Formula, Symmetry, Case, Method, Remark, Surface energy [J m-2]
tetragonal BaAgCuSb2, P4/nmm, "(100)-oriented surface, d_slab = 9.4 Å", r2SCAN+D3(BJ), -, 0.9
orthorhombic KInSe, Cmcm, "(001)-oriented surface, d_slab = 13.0 Å", optB88-vdW, doubtful: it includes the strain energy of another functional's geometry, 0.4